DFT results

With r²SCAN, we obtain for scheelite-type BaWO4 (space group I41/a) (+1% biaxial strain in the (100) plane) an energy relative to the unstrained cell of 0.617 meV/atom and a mean in-plane stress, positive in tension of 0.750 GPa.
With PET-OMat-S (machine-learned potential), we obtain for Ti2Co (space group I4/mmm, no. 139) (+2.4% uniaxial deformation along [110]) an energy relative to the unstrained cell of 3.727 meV/atom and a uniaxial stress, positive in tension of 3.523 GPa.